Calculations on an O atom (bonded to 4 In; 2.29 Å from the defect) at interstitial H (charge -1; as a hydroxyl; nearest metals Zn at 2.2 Å, Zn at 2.3 Å, In at 2.5 Å, In at 2.6 Å and In at 2.7 Å) in amorphous phase of InGaZnO₄ (270 K/ps quench) with r²SCAN (remark: not checked against measurements; a learned potential made the glass; metals trap two of the electrons, and in HSE06 such forms are almost never as stable as charge +1; includes a lasting rearrangement of the glass; without the cell's charged background, about 0.2 eV higher per unit of positive charge; with the core hole its sign may differ) yield an initial-state O 1s binding-energy shift (relative to its element's mean in the defect-free film) of -0.15 eV and an initial-state O 1s binding-energy shift (relative to the same atom without the defect) of -0.29 eV.